First-principles data

amorphous phase of In-Ga-Zn-O with 1:4:1 cation stoichiometry, O atom (bonded to 3 Ga at 1.85 to 1.93 Å), quenched sample no. 2, free of defects; HSE06 on r²SCAN geometries (remark: such values missed their lab check; a learned potential made the glass); C_Q (e²qQ/h) of ¹⁷O 4.58 MHz
amorphous InGaZnO4 (cooled at 3 K/ps), O atom (bonded to 3 Ga; 3.09 Å from the defect) at an O vacancy holding one H (charge -1; as H on metal; the missing O was bonded to 2 In, 1 Ga and 1 Zn; nearest metals In at 1.3 Å, In at 2.1 Å, Ga at 2.3 Å, Zn at 2.7 Å and Ga at 3.4 Å); r²SCAN (remark: such values missed their lab check; a learned potential made the glass; metals trap two of the electrons, and in HSE06 such forms are almost never as stable as charge +1); C_Q (e²qQ/h) of ¹⁷O 3.71 MHz; EFG tensor asymmetry 0.71
amorphous phase of In-Ga-Zn-O with 5:1:6 cation stoichiometry, O atom (bonded to 2 In and 1 Zn; 3.80 Å from the defect) at an O vacancy (charge +2; the missing O was bonded to 2 In and 2 Zn; nearest metals Zn at 2.3 Å, In at 2.4 Å, Zn at 2.5 Å, In at 2.6 Å and Zn at 3.0 Å); r²SCAN (remark: such values missed their lab check; a learned potential made the glass); C_Q (e²qQ/h) of ¹⁷O -2.68 MHz; EFG tensor asymmetry 0.80
amorphous gallium zinc oxide with an atomic Ga:Zn ratio of 1:2, O atom (bonded to 2 Ga and 1 Zn; 3.35 Å from the defect) at an O vacancy (charge 0; the missing O was bonded to 1 Ga and 2 Zn; nearest metals Ga at 1.5 Å, Zn at 1.6 Å, Zn at 2.0 Å, Ga at 3.1 Å and Zn at 3.6 Å); HSE06 on r²SCAN geometries (remark: such values missed their lab check; a learned potential made the glass); C_Q (e²qQ/h) of ¹⁷O 5.87 MHz
amorphous phase of In-Ga-Zn-O with 2:1:2 cation stoichiometry, O atom (bonded to 1 In and 3 Zn at 1.96 to 2.13 Å), quenched sample no. 2, free of defects; r²SCAN with semicore states (remark: such values missed their lab check; a learned potential made the glass); C_Q (e²qQ/h) of ¹⁷O 1.48 MHz
amorphous gallium zinc oxide with an atomic Ga:Zn ratio of 1:5, O atom (bonded to 1 Ga and 3 Zn at 1.92 to 2.08 Å), quenched sample no. 1, free of defects; r²SCAN (remark: such values missed their lab check; a learned potential made the glass); C_Q (e²qQ/h) of ¹⁷O 2.08 MHz; EFG tensor asymmetry 0.45
amorphous phase of In-Ga-Zn-O with 2:1:1 cation stoichiometry, O atom (bonded to 3 In and 1 Ga; 2.78 Å from the defect) at an O vacancy holding one H (charge +1; as H on metal; the missing O was bonded to 3 In and 1 Zn; nearest metals In at 1.9 Å, In at 2.2 Å, In at 2.3 Å, Ga at 3.5 Å and Zn at 3.5 Å); HSE06 on r²SCAN geometries (remark: such values missed their lab check; a learned potential made the glass; includes a lasting rearrangement of the glass); C_Q (e²qQ/h) of ¹⁷O 2.59 MHz
amorphous In-Ga-Zn oxide (In:Ga:Zn = 1:3:6), O atom (bonded to 1 Ga and 3 Zn; 3.30 Å from the defect) at an O vacancy holding two H (charge 0; as two H on metals; the missing O was bonded to 1 In, 1 Ga and 1 Zn; nearest metals Ga at 2.2 Å, Zn at 2.2 Å, In at 2.3 Å, Zn at 3.3 Å and Zn at 3.5 Å); r²SCAN (remark: such values missed their lab check; a learned potential made the glass); C_Q (e²qQ/h) of ¹⁷O 0.78 MHz; EFG tensor asymmetry 0.88
amorphous In-Ga-Zn oxide (In:Ga:Zn = 1:2:1), O atom (bonded to 1 In and 3 Ga; 3.27 Å from the defect) at an O vacancy (charge +2; the missing O was bonded to 1 In and 2 Ga; nearest metals In at 1.8 Å, Ga at 1.9 Å, Ga at 2.2 Å, Ga at 3.5 Å and Zn at 3.7 Å); LAK on r²SCAN geometries (remark: such values missed their lab check; a learned potential made the glass; includes a lasting rearrangement of the glass; the sign means little, as η is near 1); C_Q (e²qQ/h) of ¹⁷O -2.61 MHz
amorphous phase of In-Ga-Zn-O with 10:1:1 cation stoichiometry, O atom (bonded to 4 In; 2.93 Å from the defect) at interstitial H (charge -1; as a hydroxyl; nearest metals Zn at 2.3 Å, Ga at 2.4 Å, In at 2.6 Å, In at 2.6 Å and In at 2.9 Å); r²SCAN (remark: such values missed their lab check; a learned potential made the glass; it may ionize in a larger cell; metals trap two of the electrons, and in HSE06 such forms are almost never as stable as charge +1; includes a lasting rearrangement of the glass); C_Q (e²qQ/h) of ¹⁷O -1.69 MHz; EFG tensor asymmetry 0.36
amorphous In-Ga-Zn oxide (In:Ga:Zn = 2:2:1), O atom (bonded to 2 In and 1 Ga at 1.81 to 2.45 Å), defect-free, quenched sample 6; LAK on r²SCAN geometries (remark: such values missed their lab check; a learned potential made the glass); C_Q (e²qQ/h) of ¹⁷O 4.24 MHz
amorphous indium gallium oxide with an atomic In:Ga ratio of 1:1, O atom (bonded to 1 In and 2 Ga; 3.58 Å from the defect) at interstitial H (charge +1; as a hydroxyl; nearest metals In at 2.7 Å, In at 2.7 Å, Ga at 2.8 Å, In at 2.8 Å and In at 2.9 Å); HSE06 on r²SCAN geometries (remark: such values missed their lab check; a learned potential made the glass; includes a lasting rearrangement of the glass); C_Q (e²qQ/h) of ¹⁷O 5.62 MHz
amorphous phase of In-Ga-Zn-O with 1:1:2 cation stoichiometry, O atom (bonded to 2 In, 1 Ga and 1 Zn; 3.37 Å from the defect) at an O vacancy holding two H (charge +2; as one H on metal and a hydroxyl; the missing O was bonded to 2 In and 2 Zn; nearest metals Zn at 1.8 Å, In at 2.1 Å, In at 2.4 Å, Zn at 3.0 Å and Ga at 3.4 Å); r²SCAN (remark: such values missed their lab check; a learned potential made the glass; the sign means little, as η is near 1); C_Q (e²qQ/h) of ¹⁷O -2.01 MHz; EFG tensor asymmetry 0.90
amorphous Ga-Zn oxide (Ga:Zn = 1:1), O atom (bonded to 1 Ga and 3 Zn; 3.82 Å from the defect) at an O vacancy holding one H (charge -1; as H on metal; the missing O was bonded to 2 Ga and 2 Zn; nearest metals Ga at 1.5 Å, Ga at 1.6 Å, Zn at 1.9 Å, Zn at 2.4 Å and Zn at 2.9 Å); LAK on r²SCAN geometries (remark: such values missed their lab check; a learned potential made the glass; metals trap two of the electrons, and in HSE06 such forms are almost never as stable as charge +1); C_Q (e²qQ/h) of ¹⁷O -3.60 MHz
amorphous In-Ga-Zn oxide (In:Ga:Zn = 2:3:1), O atom (bonded to 3 In; 3.62 Å from the defect) at an O vacancy (charge +2; the missing O was bonded to 1 In and 2 Ga; nearest metals In at 2.1 Å, Ga at 2.3 Å, Ga at 2.5 Å, Ga at 2.6 Å and Ga at 3.5 Å); LAK on r²SCAN geometries (remark: such values missed their lab check; a learned potential made the glass); C_Q (e²qQ/h) of ¹⁷O 3.31 MHz
amorphous In-Ga-Zn oxide (In:Ga:Zn = 1:1:4), O atom (bonded to 1 In and 3 Zn; 2.84 Å from the defect) at interstitial H (charge +1; as a hydroxyl; nearest metals Zn at 2.5 Å, Zn at 2.5 Å, In at 2.6 Å, Zn at 2.7 Å and In at 2.7 Å); HSE06 on r²SCAN geometries (remark: such values missed their lab check; a learned potential made the glass; includes a lasting rearrangement of the glass; the sign means little, as η is near 1); C_Q (e²qQ/h) of ¹⁷O -3.00 MHz